MgPSe₂S (C2/m), at 600 K by r2SCAN+rVV10 => median mean free path of heat carriers 30 nm, v_median of heat-carrying phonons 2.8 km/s, τ_median of heat-conducting phonons 9.5 ps
orthorhombic SiSe₂ by r2SCAN+rVV10 => linear strain along a (%) per 1% increase in volume 0.46, percent change in lattice parameter b per 1% change in volume 0.45, percentage lattice strain Δc/c at 1% volume dilatation 0.09
α-CrSr₂O₄ by r2SCAN+U and HSE06 => ε_inf 4.73, vibrational part of the static dielectric constant 23.4, optical refractive index 2.17, refractive index anisotropy (Δn) 0.032, sub-bandgap reflectance 0.137, clamped-ion polarisability 12.1 Å³ per formula unit
Sc₃PdAg₃O₈ (C2/m) by HSE06 => ε_inf 4.80, optical refractive index 2.19, refractive index anisotropy (Δn) 0.178, sub-bandgap reflectance 0.139, clamped-ion polarisability 28.5 Å³ per formula unit
BiInAl2S6 (C2/c), electrons by HSE06 + SOC => peak thermoelectric power factor per relaxation time at 300 K 7.4 ×10¹⁰ W/(m K² s), peak thermoelectric power factor per relaxation time at 600 K 16 ×10¹⁰ W/(m K² s), peak thermoelectric power factor per relaxation time at 900 K 19 ×10¹⁰ W/(m K² s)
krieselite (Al₂GeO₄F₂) by r2SCAN => total (electronic + ionic) dielectric constant 6.8
Ga₂NiTb (Cmcm) by r2SCAN => phonon cutoff frequency 246 cm-1, arithmetic mean of the phonon frequencies 148 cm-1, Debye temperature from the mean lattice vibrational frequency 284 K, largest phonon DOS gap 0 cm-1, zero-point vibrational energy 27.5 meV per atom, cV(298 K) 0.266 kJ/(kg K)
ZnMn2F6 (P42/mnm) by r2SCAN+U => shortest Zn–F bond length 2.03 angstrom, shortest Mn–F bond length 2.10 angstrom